First-principles data

- FO<sub>4</sub>Sb<sub>3</sub> (P2/c, No. 13): r2SCAN (remark: has imaginary modes; without LO-TO splitting) highest zone-center phonon frequency 762 cm⁻¹
- inverse spinel nickel gallate (Imma, No. 74): r2SCAN+U (remark: without LO-TO splitting) highest zone-center phonon frequency 727 cm⁻¹
- F<sub>8</sub>O<sub>5</sub>Sb<sub>6</sub> (P1, No. 1): r2SCAN+rVV10 (remark: without LO-TO splitting) highest zone-center phonon frequency 792 cm⁻¹
- β-zirconium nitride bromide: r2SCAN+rVV10 (remark: without LO-TO splitting) highest zone-center phonon frequency 620 cm⁻¹